Computed values

formula  symmetry  case  theory  distance from the Br atom to its nearest neighbour, Al (charge +2) [Å]  displacement of the Br atom from the lattice site (charge +2) [Å]  distance from the Br atom to its nearest neighbour, Al (charge +1) [Å]  displacement of the Br atom from the lattice site (charge +1) [Å]  distance from the Br atom to its nearest neighbour, Al (charge 0) [Å]  displacement of the Br atom from the lattice site (charge 0) [Å]
CuAu-ordered Ga₀.₅Al₀.₅As  P4̄m2, no. 115  Br substituting for As, alloy with ordered site occupancies  r2SCAN meta-GGA  2.64  0.07  2.57  0.11  2.55  0.12